According to r2SCAN meta-GGA, an O atom (bonded to 1 In, 1 Ga and 2 Zn; 3.48 Å from the defect) at an O vacancy (charge 0; the missing O was bonded to 1 In and 3 Ga; nearest metals Ga at 1.8 Å, Ga at 2.3 Å, Ga at 2.3 Å, In at 2.4 Å and Ga at 3.6 Å) in InGaZnO₄ with an amorphous structure (remark: such values missed their lab check; a learned potential made the glass; it may ionize in a larger cell) has a NQCC C_Q for ¹⁷O of 3.60 MHz and an electric-field-gradient (EFG) asymmetry η of 0.34.